Simulation summary

Compound  System  Method  Remark  Isotropic ¹¹⁹Sn hyperfine coupling constant A_iso [MHz]  Anisotropic ¹¹⁹Sn hyperfine coupling constant b (A∥ = a + 2b) [MHz]
rutile SnO2  Sc replacing Sn (Sc_Sn), charge 0, spin 1/2, about Cs symmetry, nucleus: Sn with 6 O at 2.01 to 2.18 Å, 2.18 Å from the atom with the most spin  PBEsol on HSE06 geometries  the isotropic part lacks core polarization  132  3.19